Calculated properties

## vacancy-compensated Gd-doped Pca2₁ HfO2, Gd on 6.25% of cation sites and vacancies on 1.56% of O sites, (111) film, in-plane biaxial strain -2%, a single quasi-random Hf30Gd2O63 configuration
r²SCAN+rVV10 results
density ρ: 10.551 g/cc
effective polar phonon wavenumber: 315 cm-1

## t-phase (P42/nmc) ZrO2 with Al and Ge dopants on 6.25% and 3.12% of the cation sites and compensating vacancies on 1.56% of the O sublattice, 0 GPa, Zr29Al2GeO63 quasirandom supercell, single configuration
r²SCAN+rVV10 results
remark: the tetragonal cell is distorted, and is tetragonal only on average
density ρ: 5.880 g/cc
effective polar phonon wavenumber: 250 cm-1

## solid C8H28N8Si (SMILES CN(C)N[Si](NN(C)C)(NN(C)C)NN(C)C), molecular crystal, sp. gr. P2/c, Z(primitive) = 4
rev-vdW-DF2 results
density ρ: 1.146 g/cc
lattice parameter (unique axis): 4.945 Å

## Mo3Al (space group Pm-3n), randomly placed interstitial O atoms, 6.2 per 100 lattice sites
DFT (PBEsol) results
density ρ: 8.60 g/cc
volume change relative to the perfect crystal with the same number of lattice sites (uncertainty at least 0.5 percentage points): 4.1 %

## solid Zn(C9H16NO)2 (C9H16NO has SMILES CCCCN=C(C)C=C(C)[O-]), molecular crystal, sp. gr. P-1, Z(primitive) = 2
rev-vdW-DF2 results
density ρ: 1.316 g/cc
lowest optical phonon frequency at Γ: 38 cm-1

## In-doped wurtzite Al0.67Sc0.33N with In on 8.33% of cation sites, 0 GPa, Al28Sc16In4N48 quasirandom supercell, single configuration
r²SCAN+rVV10 results
density ρ: 3.788 g/cc
effective polar phonon frequency perpendicular to the c axis: 593 cm-1
effective polar phonon frequency along c: 486 cm-1

## solid Pb(C9H10NS2)2 (C9H10NS2 has SMILES CN(Cc1ccccc1)C(=S)[S-]), molecular crystal, sp. gr. P2/c, Z(primitive) = 2
rev-vdW-DF2 results
density ρ: 2.060 g/cc
lattice parameter (unique axis): 5.085 Å

## polar orthorhombic (Pca21) HfO2 with Y on 6.25% of the cation sites, Si on 3.12% of the cation sites and compensating vacancies on 1.56% of the O sites, stress-free, one quasi-random Hf29Y2SiO63 cell
r²SCAN+rVV10 results
density ρ: 9.920 g/cc
effective polar phonon wavenumber: 300 cm-1

## solid Ti(C6H8N)(NMe2)2Cl (C6H8N has SMILES Cc1ccc(C)[n-]1), molecular crystal, sp. gr. P21/c, Z(primitive) = 4
rev-vdW-DF2 results
density ρ: 1.362 g/cc
lattice parameter (unique axis): 11.990 Å

## Ba-doped monoclinic Hf0.5Zr0.5O2 (P21/c) with Ba on 9.38% of cation sites and charge-compensating vacancies on 4.69% of O sites, 0 GPa, Zr15Hf14Ba3O61 quasirandom supercell, single configuration
r²SCAN+rVV10 results
density ρ: 7.642 g/cc
effective polar phonon wavenumber: 318 cm-1

## solid Cu2(C10H19N2)2 (C10H19N2 has SMILES CC(C)(C)N=C1CCC(C)(C)[N-]1), molecular crystal, sp. gr. P21/c, Z(primitive) = 2
rev-vdW-DF2 results
density ρ: 1.420 g/cc
lattice parameter (unique axis): 9.354 Å
lowest optical phonon frequency at Γ: 20 cm-1

## gallium- and fluorine-doped tetragonal Hf0.5Zr0.5O2 (space group P42/nmc) with Ga on 6.25% of the cation sites and F on 3.12% of the anion sites, 0 GPa, Hf15Zr15Ga2O62F2 quasirandom supercell, single configuration
r²SCAN+rVV10 results
remark: the tetragonal cell is distorted, and is tetragonal only on average
density ρ: 8.114 g/cc

## NiAl (space group Pm-3m, no. 221), H atoms dispersed at random in the lattice interstices, defect-to-lattice-site ratio 11.8:100
DFT (PBEsol) results
density ρ: 5.90 g/cc
volume change relative to the perfect crystal with the same number of lattice sites (uncertainty at least 0.5 percentage points): 3.7 %

## polar orthorhombic (space group No. 29) ZrO2 co-substituted with Al (6.25% of cation sites) and Y (6.25% of cation sites) plus compensating O-site vacancies (3.12% of O sites), 0 GPa, Zr28Al2Y2O62 quasirandom supercell, single configuration
r²SCAN+rVV10 results
remark: a more distorted form of the stress-free polar phase is lower
density ρ: 5.760 g/cc
effective polar phonon wavenumber: 294 cm-1

## Al-doped monoclinic Hf0.5Zr0.5O2 (P21/c) with Al on 6.25% of cation sites and charge-compensating vacancies on 1.56% of O sites, -3% biaxial strain relative to the polar phase's (001) plane, lowest-energy orientation for this phase, one Hf15Zr15Al2O63 SQS cell
r²SCAN+rVV10 results
density ρ: 8.016 g/cc
effective polar phonon wavenumber: 365 cm-1

## In-doped wurtzite GaN with In on 8.33% of cation sites, (0001) film, in-plane biaxial strain +1%, a single quasi-random Ga44In4N48 configuration
r²SCAN+rVV10 results
density ρ: 6.162 g/cc
effective polar phonon frequency perpendicular to the c axis: 532 cm-1
effective polar phonon frequency along c: 513 cm-1

## Y-doped wurtzite Al0.67Sc0.33N with Y on 8.33% of cation sites, 0 GPa, Al28Sc16Y4N48 quasirandom supercell, single configuration
r²SCAN+rVV10 results
density ρ: 3.598 g/cc
effective polar phonon frequency perpendicular to the c axis: 581 cm-1
effective polar phonon frequency along c: 462 cm-1

## Rh65O35 in amorphous form, liquid-quenched
DFT (PBEsol) results
remark: a learned potential made the glass
density (ρ): 9.77 g/cc

## Y-doped wurtzite GaN with Y on 8.33% of cation sites, 0 GPa, Ga44Y4N48 quasirandom supercell, single configuration
r²SCAN+rVV10 results
density ρ: 6.014 g/cc
effective polar phonon frequency perpendicular to the c axis: 536 cm-1
effective polar phonon frequency along c: 495 cm-1

## solid Zr(C14H14)Cl2 (C14H14 has SMILES c1c[cH-]c(C2CCC2c2ccc[cH-]2)c1), molecular crystal, sp. gr. P21/c, Z(primitive) = 4
rev-vdW-DF2 results
density ρ: 1.789 g/cc
lattice parameter (unique axis): 12.028 Å

## wurtzite-type Al0.67Sc0.33N with calcium substituted on 2.08% and hafnium on 2.08% of the cation sites, 0 GPa, Al30Sc16HfCaN48 quasirandom supercell, single configuration
r²SCAN+rVV10 results
density ρ: 3.575 g/cc
effective polar phonon frequency perpendicular to the c axis: 603 cm-1
effective polar phonon frequency along c: 481 cm-1

## Ru (space group P6_3/mmc, no. 194), N atoms dispersed at random in the lattice interstices, defect-to-lattice-site ratio 3.1:100
DFT (PBEsol) results
density ρ: 12.5 g/cc
volume change relative to the perfect crystal with the same number of lattice sites (uncertainty at least 0.5 percentage points): 1.8 %

## vacancy-compensated Y-doped Pca2₁ HfO2, Y on 6.25% of cation sites and vacancies on 1.56% of O sites, (111) film, in-plane biaxial strain +2%, a single quasi-random Hf30Y2O63 configuration
r²SCAN+rVV10 results
density ρ: 9.912 g/cc
effective polar phonon wavenumber: 277 cm-1

## La-doped wurtzite Al0.83Sc0.17N with La on 16.7% of cation sites, 0 GPa, Al32Sc8La8N48 quasirandom supercell, single configuration
r²SCAN+rVV10 results
density ρ: 4.173 g/cc
effective polar phonon frequency perpendicular to the c axis: 494 cm-1
effective polar phonon frequency along c: 437 cm-1